Calculated properties

With PBEsol, we obtain for 2H delafossite copper indium oxide (ε<sub>biax</sub> = -2% in the (0001) plane) a softest optical mode frequency at q = 0 (negative if unstable) of 36.57 1/cm. With PBEsol, we obtain for Heusler Ni<sub>2</sub>ZnGe (under 6 GPa) a softest optical mode frequency at q = 0 (negative if unstable) of 165.8 1/cm. With PET-OMAD-S (machine-learned potential), we obtain for BeCdNCl (space group P3m1, #156) a softest optical mode frequency at q = 0 (negative if unstable) of -85.34 1/cm. With PBE, we obtain for sodium bismuth tetrafluoride (space group R-3m, #166) a softest optical mode frequency at q = 0 (negative if unstable) of 77.08 1/cm and an orientationally averaged electronic relative permittivity ε<sub>r</sub>,∞ of 2.703. Calculations on rock-salt indium mononitride (ε<sub>biax</sub> = -0.75% in the (001) plane) with GFN1-xTB (tight binding) yield a softest optical mode frequency at q = 0 (negative if unstable) of 245.7 1/cm. With PET-OMat-S (machine-learned potential), we obtain for BaNdV<sub>2</sub>O<sub>5</sub> (space group P4/mmm, #123) a softest optical mode frequency at q = 0 (negative if unstable) of 82.90 1/cm. Calculations on Ti2SiGe (space group Pmmm) with PET-OMat-S (machine-learned potential) yield a softest optical mode frequency at q = 0 (negative if unstable) of 87.14 1/cm. With PBEsol, we obtain for ZnHgSTe (space group P4/mmm, #123) a softest optical mode frequency at q = 0 (negative if unstable) of -144.6 1/cm. Calculations on Ge<sub>3</sub>Si (space group P-6m2, #187) (uniaxially strained by +3% along [0001]) with PBEsol yield a softest optical mode frequency at q = 0 (negative if unstable) of 52.51 1/cm. With PBEsol, we obtain for AlBNAs (space group R3m, #160) (ε<sub>biax</sub> = -2.25% in the (0001) plane) a softest optical mode frequency at q = 0 (negative if unstable) of 152.2 1/cm. Calculations on VTiO3 (space group Pm-3m) (at 4 GPa) with PBEsol yield a softest optical mode frequency at q = 0 (negative if unstable) of -200.3 1/cm. Calculations on ZrCl4 (space group P2/c) (-3% uniaxial strain along [100], other dimensions held) with PBE+D3(BJ) yield a softest optical mode frequency at q = 0 (negative if unstable) of 50.35 1/cm, an orientationally averaged electronic relative permittivity ε<sub>r</sub>,∞ of 3.488 and a static refractive index n(0) averaged over directions of 1.867. With GFN1-xTB (tight binding), we obtain for zinc-blende carborundum (ε<sub>biax</sub> = +1% in the (001) plane) a softest optical mode frequency at q = 0 (negative if unstable) of 673.2 1/cm. With PBE, we obtain for diplatinum silicide (space group I4/mmm, #139) (ε<sub>biax</sub> = +1.6% in the (110) plane) a softest optical mode frequency at q = 0 (negative if unstable) of 116.2 1/cm. With PET-OMat-S (machine-learned potential), we obtain for TiCrC2 (space group R-3m) (-3.6% uniaxial strain along [0001], other dimensions held) a softest optical mode frequency at q = 0 (negative if unstable) of 174.6 1/cm. With PBEsol, we obtain for monoclinic KO3Cl (space group P21/m) a softest optical mode frequency at q = 0 (negative if unstable) of 52.62 1/cm, an orientationally averaged electronic relative permittivity ε<sub>r</sub>,∞ of 2.313 and a static refractive index n(0) averaged over directions of 1.521. Experimentally, it has a refractive index of 1.409 (monoclinic, at 589 nm, lower of two listed indices).